{"formula": "V4NiB4", "sg": "Immm", "case": "(121) face", "xc": "r2SCAN meta-GGA", "work function φ [eV]": 4.59}
{"formula": "Sr4TiTa3O12", "sg": "Im-3m", "case": "(211) face", "xc": "r2SCAN meta-GGA", "work function φ [eV]": 3.04}
{"formula": "RaHg", "sg": "Cmcm", "case": "(111) face", "xc": "r2SCAN meta-GGA", "work function φ [eV]": 2.44}
{"formula": "Tb2InGe2", "sg": "P4/mbm", "case": "(310) face", "xc": "r2SCAN meta-GGA", "work function φ [eV]": 3.55}
{"formula": "Y2Sc4SiS5", "sg": "Cmmm", "case": "(100) face", "xc": "r2SCAN meta-GGA", "work function φ [eV]": 2.86}
{"formula": "Sc3ON", "sg": "R-3", "case": "(2-1-13) surface", "xc": "r2SCAN meta-GGA", "work function φ [eV]": 3.34}
{"formula": "UW4C4", "sg": "I4/m", "case": "(121) face", "xc": "r2SCAN meta-GGA", "work function φ [eV]": 4.48}
{"formula": "Mn4CuGa2", "sg": "I4/mmm", "case": "(107) face", "xc": "r2SCAN meta-GGA", "work function φ [eV]": 4.42}
{"formula": "AuHgCd2", "sg": "I4/mmm", "case": "(301) face", "xc": "r2SCAN meta-GGA", "work function φ [eV]": 4.23}
{"formula": "ScNb4Te4", "sg": "I4/m", "case": "(310) surface", "xc": "r2SCAN+rVV10", "work function φ [eV]": 4.09}
{"formula": "V2Mo3", "sg": "R-3m", "case": "(0001) face", "xc": "r2SCAN meta-GGA", "work function φ [eV]": 3.91}
{"formula": "HfVMo", "sg": "Imma", "case": "(013) surface", "xc": "r2SCAN meta-GGA", "work function φ [eV]": 3.91}
{"formula": "Co5Pt2", "sg": "C2/m", "case": "(31-1) face", "xc": "r2SCAN meta-GGA", "work function φ [eV]": 5.01}
{"formula": "Sc2Ta2C3N", "sg": "R-3m", "case": "(01-18) surface", "xc": "r2SCAN meta-GGA", "work function φ [eV]": 3.53}
{"formula": "MgAlB4", "sg": "Cmmm", "case": "(221) face", "xc": "r2SCAN meta-GGA", "work function φ [eV]": 4.28}
{"formula": "ScAu3", "sg": "I4/mmm", "case": "(110) face", "xc": "r2SCAN meta-GGA", "work function φ [eV]": 4.44}